r²SCAN predicts that interstitial Fe in BN [F-43m] (charge +2) (remark: rough, as a distortion around the defect is nearly unstable) has a radial force constant of the shortest Fe–B pair of 17.4 eV/Å², a k_stretch(Fe–B) for the 2nd–4th closest B atoms to Fe of 16.0 eV/Å², a Fe–N stretching force constant for the 3 nearest N neighbors of 17.7 eV/Å² and a bond-stretching force constant k between Fe and its 4th through 6th closest N atoms of 15.2 eV/Å².